Ni3 Rh1 Si8 (Pm-3m, No. 221)
functional: r²SCAN
formation energy: -0.41 eV/atom

ordered BeHg0.5Zn0.5Se2 (P3m1, No. 156)
functional: GGA-PBEsol
me*: 0.10 mₑ

Mg1 Sn2 Te3 (P-3m1, No. 164)
functional: rev-vdW-DF2
density of states within about 0.2 eV of the Fermi energy: 0.018 states/eV per atom

Cl1 Cs4 I4 Tl1 (I4, No. 79), -0.8% uniaxial strain parallel to [100]
functional: DFT-LDA
average volume per atom: 47.6 Å^3/atom